As1 Au1 Sr1 (112̄0) surface (space group P6̄m2), 6.7 Å film by PET-OMat-S (machine-learned potential) -> surface energy 0.7 J/m²
Cd1 S2 Se1 Zn2 (101̄0) surface (space group P6₃mc), 3.4 Å film by HSE06 hybrid DFT -> electron affinity 3.1 eV
Ba1 Cu2 Ge1 Se4 (space group P3₁21), Pb_Cu, 1 in 6 by DFT-LDA (remark: doubtful: it includes the strain energy of another functional's geometry) -> substitution energy 0.7 eV
In4 Ni1 Pd1 (space group Fmmm), Pb_In, 1 in 16 by HSE06 hybrid DFT -> density of states within about 0.4 eV of the Fermi level 0.357 states/eV per atom
Co5Se8 (space group F-43m), (001) surface, 9.7 Å film by SevenNet-l3i5 (machine-learned potential) -> surface energy 0.3 J/m²
Al2 In3 N1 P4 (space group Cm), neutral Hᵢ, 30-atom cell, from the pure elements by r2SCAN meta-GGA -> defect formation energy 0.4 eV
B3 Sn1 Ta4 (space group P6₃/mmc), neutral v_Ta (3-fold site), 48-atom cell, from the pure elements by HSE06 hybrid DFT (remark: doubtful: it includes the strain energy of another functional's geometry) -> defect formation energy 3.9 eV
Ag1 In2 Pd2 Sc1 (space group I4mm) by vdW-DF-cx -> density of states within about 0.4 eV of the Fermi level 0.355 states/eV per atom
Mo5 Nb2 V5 (space group C2/m), neutral Va_V (next to 6 Mo, 4 Nb and 4 V), 36-atom cell by DFT (PBEsol) -> density of states within about 0.4 eV of the Fermi level 0.982 states/eV per atom
MgYAlGe2 (space group P3m1), Li substituting for Mg, 25% Li by TM -> density of states within about 0.4 eV of the Fermi level 0.221 states/eV per atom
Hf2S3Se (space group P3m1), As substituting for S (site 1 of 3), 1 in 12 by MGGAC (remark: doubtful) -> net spin moment of the cell 1 μB, largest spin moment on one atom 0.303 μB
H2 I1 Na3 (space group Immm) by WC -> hole mass (harmonic mean over directions) 1.291 m_e
Cu1 F5 Rb2 (space group P4/mmm), neutral v_F (5-fold site), 32-atom cell by HISS (remark: doubtful) -> calculated widest gap near the Fermi level 2.720 eV
Cr5 K1 Se8 (space group C2/m), neutral v_Se (site 4 of 4), 28-atom cell by r2SCAN+rVV10 -> net spin moment of the cell 32 μB, largest spin moment on one atom 3.518 μB
Zr3Fe2Ir (space group P4/mmm), (110) surface, 4.5 Å film by DFT-LDA (remark: doubtful) -> net moment 0.4 μB per atom
Ca1 Co4 Ge4 La1 (space group P4/mmm), Zr_La, 1 in 4 by HSE06 hybrid DFT -> substitution energy 0.7 eV
Cu4 Ga1 Te5 (space group Cm), neutral Ga_Cu (site 1 of 4), 30-atom cell by r2SCAN meta-GGA -> density of states within about 0.4 eV of the Fermi level 0.460 states/eV per atom
Ge3 P1 S4 Y8 (space group R3̄m), neutral S_Ge, 32-atom cell by DFT-LDA -> density of states within about 0.4 eV of the Fermi level 0.263 states/eV per atom
indium(I) selenide (In₂Se) (space group P6₃/mmc), (0001) surface plane, 22.5 Å film by r2SCAN meta-GGA -> density of states within about 0.2 eV of the Fermi level 0.245 states/eV per atom
Ga1 La2 Rh1 (space group P2₁/m) by SG4 -> density of states within about 0.2 eV of the Fermi level 0.813 states/eV per atom
Li2 Ra1 Se4 Sn1 (space group I4̄2m) by PET-MAD-S 1.6 (machine-learned potential) -> bulk modulus 37 GPa
Ba1 Cu1 Te2 (space group P4/nmm) by OFR2 -> density of states within about 0.4 eV of the Fermi level 0.339 states/eV per atom
Hg1 Te6 Zn5 (space group P31m) by r2SCAN meta-GGA -> energy of formation -0.5 eV per atom
Al4 Ba1 Ir1 (space group Pmma) by r2SCAN meta-GGA -> calculated band gap 0.0 eV
Cd1 S2 Te3 Zn4 (112̄0) surface (space group R3m), 6.2 Å film by HSE06 hybrid DFT -> surface energy 0.3 J/m²
Pd2 Sb1 Y1 (space group P6₃/mmc) by vdW-DF2 -> density of states within about 0.2 eV of the Fermi level 0.611 states/eV per atom
Fe1 Ge1 Hf1 (space group P4/nmm) by N12 -> calculated band gap 0.0 eV
Mo4GaGeC2 (space group P-6m2), (11-20) surface, 6.2 Å film by HSE06 hybrid DFT -> calculated band gap 0.0 eV
Ge1 Hg1 Se1 (100) surface (space group P2₁/m), 7.9 Å film by HISS+SOC -> ionization potential 4.8 eV
Ti1 Zn1 Zr4 (110) surface (space group P4/mmm), 8.7 Å film by SG4 (remark: doubtful: it includes the strain energy of another functional's geometry) -> surface energy 1.7 J/m²
ZrVS2Se2 (space group P2/m), sheet, 1 layer by DFT-LDA -> calculated band gap 0.0 eV
Mo2ZnO4 (space group P-1), neutral Zn vacancy, 42-atom cell, from the pure elements by r2SCAN meta-GGA -> defect formation energy 0.5 eV